Calculated properties

| compound | symmetry | theory | relative energy vs. the P4̄2m polymorph [meV/atom] |
|---|---|---|---|
| zinc aluminum telluride | Fd3̄m | PET-MAD-S 1.6 (machine-learned potential) | 71.22 |